Simulation summary

reaction [Cu(H2O)6]²⁺ + C6H5N3 ⇌ [Cu(C6H5N3)(H2O)5]²⁺ + H2O in aqueous solution, ligand, in any protonation state: benzotriazole by ωB97M-V/C-PCM//B3LYP-D4 with no outer waters (remark: the same calculation in ωB97M-V/SMD missed its lab check; a structure keeps a stray imaginary mode) => log10 K_assoc at T = 25 °C 2.9
the aqueous equilibrium [CrCl(H2O)5]²⁺ + Cl⁻ ⇌ [CrCl2(H2O)4]⁺ + H2O by r2SCAN-D4/SMD//B3LYP-D4 with 12 explicit outer waters (remark: the same calculation in ωB97M-V/SMD missed its lab check; the method's mean absolute error on like measurements is 1.9 log units) => log10 K_assoc at T = 25 °C -1.3
aqueous ligand exchange [Zn(H2O)6]²⁺ + I⁻ → [ZnI(H2O)5]⁺ + H2O by PBE0-D3(BJ)/SMD//B3LYP-D4 with 12 explicit outer waters (remark: the same calculation in ωB97M-V/SMD missed its lab check; the method's mean absolute error on like measurements is 2.2 log units) => log10 K_assoc at T = 25 °C 0.2
reaction [Ce(H2O)8]³⁺ + H2PO4⁻ ⇌ [Ce(H2PO4)(H2O)7]²⁺ + H2O in aqueous solution, ligand, in any protonation state: phosphate by PBE0-D3(BJ)/SMD//B3LYP-D4 with 12 explicit outer waters (remark: the same calculation in ωB97M-V/SMD missed its lab check; the method's mean absolute error on like measurements is 2.2 log units) => log10 K_assoc at T = 25 °C 2.3
aqueous complexation reaction Zn(CH2N5)(H2O)5⁺ + CH2N5⁻ = Zn(CH2N5)2(H2O)4⁰ + H2O, ligand, in any protonation state: 5-aminotetrazolate by ωB97M-V/C-PCM//B3LYP-D4 with no outer waters (remark: the same calculation in ωB97M-V/SMD missed its lab check) => log10 K_assoc at T = 25 °C 6.2
the aqueous equilibrium [Cu(H2O)4]⁺ + C2H8N2 ⇌ [Cu(C2H8N2)(H2O)]⁺ + 3 H2O, ligand, in any protonation state: ethylenediamine by ωB97M-V/SMD//B3LYP-D4 with 12 explicit outer waters (remark: this method missed its lab check; the method's mean absolute error on like measurements is 1.8 log units; a structure keeps a stray imaginary mode) => log10 K_assoc at T = 25 °C 7.7, standard Gibbs energy of reaction (Δ_rG°) at 25 °C -43.9 kJ/mol
reaction [Ru(H2O)6]³⁺ + C6H5N3 ⇌ [Ru(C6H5N3)(H2O)5]³⁺ + H2O in aqueous solution, ligand, in any protonation state: benzotriazole by r2SCAN-D4/SMD//B3LYP-D4 with 12 explicit outer waters (remark: the same calculation in ωB97M-V/SMD missed its lab check; the method's mean absolute error on like measurements is 1.9 log units; a structure keeps a stray imaginary mode) => log10 K_assoc at T = 25 °C 4.9
the aqueous equilibrium [Zn(H2O)6]²⁺ + CO3²⁻ ⇌ [Zn(HCO3)(OH)(H2O)4] + H2O, ligand, in any protonation state: carbonate by ωB97M-V/SMD//B3LYP-D4 with 12 explicit outer waters (remark: this method missed its lab check; the method's mean absolute error on like measurements is 1.8 log units) => log10 K_assoc at T = 25 °C 5.2, standard Gibbs energy of reaction (Δ_rG°) at 25 °C -29.8 kJ/mol
binding of the H2PO4⁻ anion to [Pb(H2O)6]²⁺ yielding [Pb(H2PO4)(H2O)4]⁺ + 2 H2O in water, ligand, in any protonation state: phosphate by DLPNO-CCSD(T)/CBS//B3LYP-D4 plus ωB97M-V/SMD solvation with no outer waters (remark: the same calculation in ωB97M-V/SMD missed its lab check; the method's mean absolute error on like measurements is 9.5 log units) => log10 K_assoc at T = 25 °C 6.2
aqueous ligand exchange [Mn(H2O)6]²⁺ + Cl⁻ → [MnCl(H2O)5]⁺ + H2O by r2SCAN-D4/SMD//B3LYP-D4 with 12 explicit outer waters (remark: the same calculation in ωB97M-V/SMD missed its lab check; the method's mean absolute error on like measurements is 1.9 log units) => log10 K_assoc at T = 25 °C -0.3
displacement of H2O from [NiCl3(H2O)3]⁻ by Cl⁻ to form [NiCl4(H2O)2]²⁻ in water by PBE0-D3(BJ)/SMD//B3LYP-D4 with 12 explicit outer waters (remark: the same calculation in ωB97M-V/SMD missed its lab check; the method's mean absolute error on like measurements is 2.2 log units; a species may have a lower form) => log10 K_assoc at T = 25 °C -3.1
reaction [Fe(H2O)6]³⁺ + C2H2N3⁻ ⇌ [Fe(C2H3N3)(OH)(H2O)4]²⁺ + H2O in aqueous solution, ligand, in any protonation state: 1,2,4-triazole by PBE0-D3(BJ)/SMD//B3LYP-D4 with no outer waters (remark: the same calculation in ωB97M-V/SMD missed its lab check; the method's mean absolute error on like measurements is 8.8 log units) => log10 K_assoc at T = 25 °C 24.4
reaction [Co(H2O)6]²⁺ + CO3²⁻ ⇌ [Co(CO3)(H2O)4] + 2 H2O in aqueous solution, ligand, in any protonation state: carbonate by r2SCAN-D4/SMD//B3LYP-D4 with 12 explicit outer waters (remark: the same calculation in ωB97M-V/SMD missed its lab check; the method's mean absolute error on like measurements is 1.9 log units) => log10 K_assoc at T = 25 °C 9.2
reaction [Ga(H2O)6]³⁺ + CHO2⁻ ⇌ [Ga(CHO2)(H2O)5]²⁺ + H2O in aqueous solution, ligand, in any protonation state: formate by r2SCAN-D4/SMD//B3LYP-D4 with 12 explicit outer waters (remark: the same calculation in ωB97M-V/SMD missed its lab check; the method's mean absolute error on like measurements is 1.9 log units) => log10 K_assoc at T = 25 °C 2.6
ligand substitution [Zn(H2O)6]²⁺ + C2H7NO ⇄ [Zn(C2H7NO)(H2O)4]²⁺ + 2 H2O in aqueous medium, ligand, in any protonation state: ethanolamine by PBE0-D3(BJ)/SMD//B3LYP-D4 with no outer waters (remark: the same calculation in ωB97M-V/SMD missed its lab check; the method's mean absolute error on like measurements is 8.8 log units) => log10 K_assoc at T = 25 °C 7.1
displacement of H2O from [SbCl4(H2O)]⁻ by Cl⁻ to form [SbCl5]²⁻ in water by ωB97M-V/C-PCM//B3LYP-D4 with no outer waters (remark: the same calculation in ωB97M-V/SMD missed its lab check) => log10 K_assoc at T = 25 °C 2.1
binding of the H2PO4⁻ anion to [Cd(H2O)7]²⁺ yielding [Cd(H2PO4)(H2O)5]⁺ + 2 H2O in water, ligand, in any protonation state: phosphate by r2SCAN-D4/SMD//B3LYP-D4 with no outer waters (remark: the same calculation in ωB97M-V/SMD missed its lab check; the method's mean absolute error on like measurements is 8.8 log units) => log10 K_assoc at T = 25 °C 5.2
aqueous complex formation ([Pb(NH3)5]^2+ + NH3 = [Pb(NH3)6]^2+) by ωB97M-V/SMD//B3LYP-D4 with no outer waters (remark: this method missed its lab check; the method's mean absolute error on like measurements is 8.1 log units) => log10 K_assoc at T = 25 °C -2.6, standard Gibbs energy of reaction (Δ_rG°) at 25 °C 14.9 kJ/mol
reaction [Co(C2H3N3)(H2O)5]²⁺ + C2H3N3 ⇌ [Co(C2H3N3)2(H2O)4]²⁺ + H2O in aqueous solution, ligand, in any protonation state: 1,2,4-triazole by r2SCAN-D4/SMD//B3LYP-D4 with no outer waters (remark: the same calculation in ωB97M-V/SMD missed its lab check; the method's mean absolute error on like measurements is 8.8 log units) => log10 K_assoc at T = 25 °C -0.4
aqueous equilibrium [HfF4(H2O)2] + F⁻ ⇌ [HfF5(H2O)2]⁻ by PBE0-D3(BJ)/SMD//B3LYP-D4 with no outer waters (remark: the same calculation in ωB97M-V/SMD missed its lab check; the method's mean absolute error on like measurements is 8.8 log units) => log10 K_assoc at T = 25 °C 14.0
reaction of [Fe(H2O)6]²⁺ with C3H3N2⁻ in water to give [Fe(C3H4N2)(OH)(H2O)4]⁺ and H2O, ligand, in any protonation state: imidazole by ωB97M-V/SMD//B3LYP-D4 with 12 explicit outer waters (remark: this method missed its lab check; the method's mean absolute error on like measurements is 1.8 log units) => log10 K_assoc at T = 25 °C 10.7, standard Gibbs energy of reaction (Δ_rG°) at 25 °C -61.2 kJ/mol
reaction [Ni(H2O)6]²⁺ + C2O4²⁻ ⇌ [Ni(C2O4)(H2O)4] + 2 H2O in aqueous solution, ligand, in any protonation state: oxalate by PBE0-D3(BJ)/SMD//B3LYP-D4 with no outer waters (remark: the same calculation in ωB97M-V/SMD missed its lab check; the method's mean absolute error on like measurements is 8.8 log units) => log10 K_assoc at T = 25 °C 15.1
aqueous equilibrium [Cu(C3H2O4)(H2O)2]⁻ + C3H2O4²⁻ ⇌ [Cu(C3H2O4)2(H2O)]³⁻ + H2O, ligand, in any protonation state: malonate by ωB97M-V/C-PCM//B3LYP-D4 with no outer waters (remark: the same calculation in ωB97M-V/SMD missed its lab check) => log10 K_assoc at T = 25 °C 6.1
aqueous complexation reaction [Ru(H2O)6]³⁺ + F⁻ = [RuF(H2O)5]²⁺ + H2O by LC-ωPBE-D3(BJ)/SMD//B3LYP-D4 with no outer waters (remark: the same calculation in ωB97M-V/SMD missed its lab check; the method's mean absolute error on like measurements is 8.8 log units) => log10 K_assoc at T = 25 °C 20.8